Simulation summary

We ran r2SCAN molecular dynamics on one impact of a neutral 8 eV He atom on bare W(100) surface (incident along the normal, on a line that passes 0.19 Å from W 1.5 Å below the top and 0.21 Å from W 4.7 Å below the top, slab at 0 K) (remark: one trajectory, not a mean) and found that its greatest depth of the He (below the host's highest atom, negative above it) is 0.22 Å, its closest approach of the projectile to any W atom is 1.34 Å and its greatest recoil energy of any of the slab's W atoms is 0.38 eV.